Ba6TeSe2S3 (C2/m); r²SCAN+rVV10; nearest-neighbour bond length d(Ba–S): 3.18 Å; nearest-neighbour bond length d(Ba–Se): 3.29 Å; nearest-neighbour bond length d(Ba–Te): 3.40 Å
Ge2Ir (Pnnm); r²SCAN; nearest-neighbour bond length d(Ir–Ge): 2.49 Å